r²SCAN gives Li2ZnNiF7 [Ima2, no. 46] a largest spin moment on one atom of 2.200 μB.
HSEsol gives GdNiO2 [P4/mmm, no. 123] (pressurized to 8 GPa) a largest spin moment on one atom of 6.977 μB.
HISS gives Cs2NiF5 [P4/mmm, no. 123] a largest spin moment on one atom of 0.882 μB.
LDA predicts that V2MoSe6 [P-6m2, no. 187] has a largest spin moment on one atom of 0.654 μB.